Simulation summary

compound & symmetry & case & theory & result \\
\hline
Ir5Pt & Cmmm & - & DFT-HSE06 & volume 14 Å^3/atom \\
GaAl2P3 & I-4m2 & at 2 GPa & DFT-PBEsol & minimum optical phonon frequency ω_min at the Γ point (imaginary modes negative) 105.0 cm⁻¹; direction-averaged lattice contribution to the thermal conductivity at 300 K 39.95 W/m·K; κ_lat ⊥ c at 300 K 44.29 W/m·K; average κ_L at 300 K (isotopically pure) 40.76 W/m·K \\
ZnPb4S2Te3 & R3m & - & DFT-r2SCAN & reciprocal of the direction-averaged inverse hole effective mass 0.874 m0 \\
InAlSb2 & P-4m2 & -0.8% biaxial strain in the (001) plane & MS0 & E_strained − E_unstrained 0.907 meV atom⁻¹; mean in-plane stress σ_∥ (positive = tensile) -0.590 GPa \\